Calculated properties

Within r2SCAN, neutral antisite C on the Si sublattice (C_Si) in hexagonal NbSiC2 (space group P63mc, hexagonal) (32-atom supercell) is found to have an average outward movement of the atoms coordinating the defect site of -0.219 Å and a maximum host-atom displacement Δr_max of 0.371 Å. Within r2SCAN, a neutral vacant O site (Va_O) in rhombohedral GaSc3O6 (space group R-3, rhombohedral) (40-atom supercell) is found to have an average outward movement of the atoms coordinating the defect site of -0.074 Å and a maximum host-atom displacement Δr_max of 0.636 Å. A neutral vacant O site (Va_O) (site 2 of 5) in rhombohedral Mg2Zn3O5 (space group R3m, rhombohedral) (30-atom supercell) was studied in PBE, where its average outward movement of the atoms coordinating the defect site equals -0.063 Å and its maximum host-atom displacement Δr_max equals 0.285 Å. Within PBEsol, a neutral vacant Al site (Va_Al) in orthorhombic GaAl2As3 (space group Imm2, orthorhombic) (30-atom supercell) is found to have an average outward movement of the atoms coordinating the defect site of -0.256 Å and a maximum host-atom displacement Δr_max of 0.302 Å. Within PBEsol, a neutral vacant Pb site (Va_Pb) in orthorhombic PbCl2 (24-atom supercell) is found to have an average outward movement of the atoms coordinating the defect site of -0.112 Å and a maximum host-atom displacement Δr_max of 1.321 Å. Within r2SCAN, a neutral vacant F site (Va_F) in α-AlF3 (32-atom supercell) is found to have an average outward movement of the atoms coordinating the defect site of -0.036 Å and a maximum host-atom displacement Δr_max of 0.068 Å. A neutral In vacancy (site 1 of 2) in In2AlP3 (space group P3m1) (24-atom cell) was studied in PBE, where its average outward movement of the atoms coordinating the defect site equals -0.233 Å and its maximum host-atom displacement Δr_max equals 0.240 Å. Neutral antisite Al on the Cu sublattice (Al_Cu) (next to 8 Cu) in beta1-Cu3Al (32-atom supercell) was studied in PBE, where its average outward movement of the atoms coordinating the defect site equals -0.003 Å and its maximum host-atom displacement Δr_max equals 0.037 Å. Within r2SCAN, a neutral vacant Si site (Va_Si) in 3R-CaSi2 (48-atom supercell) is found to have an average outward movement of the atoms coordinating the defect site of 0.011 Å and a maximum host-atom displacement Δr_max of 0.142 Å. Within r2SCAN, a neutral vacant Na site (Va_Na) in tetragonal NaKCl2 (space group P4/mmm, tetragonal) (32-atom supercell) is found to have an average outward movement of the atoms coordinating the defect site of 0.305 Å and a maximum host-atom displacement Δr_max of 0.347 Å. A neutral vacant Al site (Va_Al) (site 1 of 3) in monoclinic In2Al3As2Sb3 (space group Cm, monoclinic) (30-atom supercell) was studied in r2SCAN, where its average outward movement of the atoms coordinating the defect site equals -0.212 Å and its maximum host-atom displacement Δr_max equals 0.338 Å. A neutral vacant Na site (Va_Na) (site 2 of 2) in orthorhombic Na4SeSO8 (space group F222, orthorhombic) (28-atom supercell) was studied in r2SCAN, where its average outward movement of the atoms coordinating the defect site equals 0.100 Å and its maximum host-atom displacement Δr_max equals 0.202 Å. Within PBE, a neutral vacant Ga site (Va_Ga) in orthorhombic MgGaAlO4 (space group Imma, orthorhombic) (28-atom supercell) is found to have an average outward movement of the atoms coordinating the defect site of 0.168 Å and a maximum host-atom displacement Δr_max of 0.190 Å. Within r2SCAN, neutral antisite Se on the Pb sublattice (Se_Pb) (site 1 of 2) in orthorhombic Pb3Se2Te (space group Immm, orthorhombic) (30-atom supercell) is found to have an average outward movement of the atoms coordinating the defect site of 0.053 Å and a maximum host-atom displacement Δr_max of 0.319 Å. A neutral vacant Ir site (Va_Ir) in rhombohedral IrCo3GeSi3 (space group R3, rhombohedral) (32-atom supercell) was studied in PBE, where its average outward movement of the atoms coordinating the defect site equals -0.097 Å and its maximum host-atom displacement Δr_max equals 0.190 Å. Within LDA, neutral antisite Ti on the vanadium sublattice (Ti_V) in rhombohedral TiVO3 (space group R3c, rhombohedral) (40-atom supercell) is found to have an average outward movement of the atoms coordinating the defect site of 0.003 Å and a maximum host-atom displacement Δr_max of 0.057 Å.